crystal, space group, system, functional, "distance from the Ni atom to its nearest neighbour, N (charge +1) [Å]", displacement of the Ni atom from the lattice site (charge +1) [Å], "distance from the Ni atom to its nearest neighbour, N (charge 0) [Å]", displacement of the Ni atom from the lattice site (charge 0) [Å], "distance from the Ni atom to its nearest neighbour, N (charge -1) [Å]", displacement of the Ni atom from the lattice site (charge -1) [Å]
Al7BN8, Cm, "Ni on B's site, an ordered alloy", r2SCAN, 1.90, 0.09, 1.94, 0.07, 2.03, 0.13